Nb₂NiAs in P2₁/m
functional: GGA-PBEsol
energy of formation: -0.53 eV/atom

MoCu3 in Fm-3m
functional: TM
energy of formation: 0.35 eV/atom

HfZrTiSnS₈ in P2/m
functional: rev-vdW-DF2
energy of formation: -1.31 eV/atom

Hf2MoSiC4 in P3m1
functional: MACE-MPA-0 (machine-learned potential)
energy of formation: 0.01 eV/atom

CsLaZnF₆ in P312
functional: GGA-PBEsol
energy of formation: -3.15 eV/atom

FeAlGe in I4mm
functional: GGA-PBEsol
energy of formation: -0.24 eV/atom

Cd₃HgS₂Se₂ in R-3m
functional: MACE-MPA-0 (machine-learned potential)
energy of formation: -0.38 eV/atom

IrAgNi₂Al₄ in R-3m
functional: GGA-PBEsol
energy of formation: -0.54 eV/atom